{"formula": "Fe3Ni4Ge", "sg": "No. 123", "case": "at 8 GPa", "xc": "TASK", "calculated Eg [eV]": 0.0}
{"formula": "Tl2Ga2Se3Te", "sg": "No. 160", "case": "+2.4% equibiaxial strain in (0001), other strain components zero", "xc": "r2SCAN+D3(BJ)", "calculated Eg [eV]": 0.2}
{"formula": "CsKAs2O4", "sg": "No. 5", "case": "lattice fixed to that of CsKSb2O4", "xc": "HSE06 hybrid DFT", "calculated Eg [eV]": 3.7}
{"formula": "Pb2SnS3", "sg": "No. 44", "xc": "HSE06 hybrid DFT", "calculated Eg [eV]": 0.2}
{"formula": "K2NaInI4", "sg": "No. 10", "case": "-0.75% [010] uniaxial strain", "xc": "HSE06 hybrid DFT", "calculated Eg [eV]": 3.5}
{"formula": "InPS3", "sg": "No. 71", "xc": "r2SCANh", "calculated Eg [eV]": 2.3}
{"formula": "K2CdCl2Br2", "sg": "I4/mmm", "case": "on the lattice of Rb2CdCl2Br2", "xc": "HSE06 hybrid DFT", "calculated Eg [eV]": 4.0}
{"formula": "ScBiO4", "sg": "No. 65", "xc": "WC", "calculated Eg [eV]": 0.2}